{"compound": "InGaZnO4 (amorphous, low density, 5.24 g/cm³)", "system": "O atom (bonded to 1 Ga and 2 Zn; 2.76 Å from the defect) at interstitial H (charge +1; as a hydroxyl; nearest metals Ga at 2.5 Å, Zn at 2.7 Å, In at 2.9 Å, Ga at 3.0 Å and In at 3.0 Å)", "method": "HSE06 on r2SCAN geometries", "remark": "such values missed their lab check; a learned potential made the glass", "C_Q(¹⁷O) [MHz]": 4.98}